DFT results

[PBE] hcp Ag [P63/mmc], (0001) surface, 21.1 Å film (remark: doubtful: the k-mesh, or the interpolation on it, may be too coarse): work function = 4.45 eV [lab value: Ag (Fm-3m): work function 4.3 eV (approximate)]
[rev-vdW-DF2] epsilon-GaTe [P-6m2], sheet, 3 layers: cleavage energy = 0.23 J/m²